Relaxed structures from a DFT study of a free-standing (111) film of 2 cation layers cut from polar orthorhombic (Pca21) Hf0.5Zr0.5O2; polar axis c, Hf and Zr in alternate planes, 1×2 cell, with 1 × (O²⁻ added on the positive face and O²⁻ taken off on the negative face) per 91 Å² cell

They can include metastable forms, forms that only their symmetry keeps from distorting, and reference structures, such as a clean host or a free molecule. Many lattices were held, and may come from another functional. Learned potentials proposed many of the starting structures, and made any amorphous part.

A film (8 Hf, 32 O and 8 Zr atoms), relaxed in r2SCAN+rVV10:
48
Lattice="7.1419 0 0 7.0829 12.7104 0 0 0 19.2" pbc="T T F"
O 3.149 3.082 7.024
O 4.831 6.235 7.126
O 9.182 11.117 7.097
O 12.459 11.832 7.133
O 0.547 0.507 7.218
O 7.114 8.8 7.305
O 8.609 5.895 7.37
O 6.982 2.853 7.726
Zr 3.404 4.955 7.815
Zr 7.304 10.973 7.764
O 10.529 8.834 7.878
Hf 5.866 1.003 8.034
Zr 1.841 1.909 7.994
Zr 5.317 7.972 8.054
Hf 10.851 10.995 8.125
Hf 7.17 4.778 8.383
Hf 8.7 7.876 8.488
O 3.613 0.51 8.585
O 5.007 4.32 9.047
O 6.858 6.812 8.988
O 12.659 9.983 8.979
O 8.998 3.912 9.071
O 10.13 6.482 9.277
O 8.406 9.953 9.254
O 13.833 12.355 9.294
O 5.56 1.748 9.902
O 1.53 1.567 10.012
O 4.948 7.852 10.155
O 10.671 11.084 10.217
O 7.096 4.714 10.445
O 8.513 7.878 10.641
Zr 3.503 0.576 10.738
Zr 5.337 3.573 10.919
Hf 12.327 9.773 11.027
Hf 6.982 0.389 11.122
Hf 8.725 3.524 11.089
Zr 6.564 6.849 11.08
Zr 8.864 10.24 11.142
Hf 10.357 6.897 11.193
O 3.492 2.703 11.408
O 6.878 10.884 11.473
O 4.93 5.639 11.635
O 8.926 12.338 11.641
O 5.089 0.101 11.826
O 9.264 5.343 11.831
O 7.066 2.551 11.865
O 10.478 9.031 11.864
O 6.241 8.411 12.176

A film (8 Hf, 32 O and 8 Zr atoms), relaxed in r2SCAN+rVV10:
48
Lattice="7.1419 0 0 7.0829 12.7104 0 0 0 19.6" pbc="T T F"
O 11.967 11.204 7.019
O 4.845 6.117 7.32
O 3.89 2.785 7.533
O 9.395 12.641 7.486
O 6.433 8.637 7.64
O 8.342 10.099 7.575
O 8.889 5.802 7.666
O 10.308 8.557 7.784
O 7.392 2.752 7.942
Hf 10.23 10.801 8.003
Zr 3.66 4.824 8.128
Hf 8.339 7.993 8.116
Zr 6.409 10.797 8.087
Zr 2.19 1.657 8.3
Zr 4.872 7.738 8.571
Hf 5.518 2.037 8.698
O 6.543 0.196 8.763
Hf 7.58 4.671 8.773
O 6.93 6.647 9.21
O 11.951 9.97 9.243
O 5.505 4.077 9.323
O 3.859 1.05 9.447
O 2.231 3.72 9.38
O 3.596 6.236 9.618
O 9.752 11.235 9.907
O 8.532 8.468 10.006
O 7.001 10.823 10.185
O 1.493 1.379 10.317
O 5.979 1.945 10.69
O 5.118 7.901 10.738
Hf 6.997 0.099 10.785
O 7.651 4.785 10.795
Zr 3.268 0.168 11.215
Hf 12.429 9.926 11.228
Zr 7.267 7.057 11.27
Zr 8.751 10.047 11.356
Hf 2.009 3.167 11.457
Hf 3.798 6.405 11.545
Zr 5.941 3.855 11.588
O 12.273 12.051 11.561
O 3.701 4.39 11.753
O 8.484 12.037 11.994
O 9.092 6.854 12.112
O 7.001 9.049 12.117
O 10.603 9.772 12.069
O 5.764 5.896 12.199
O 3.193 1.801 12.279
O 7.477 3.089 12.581
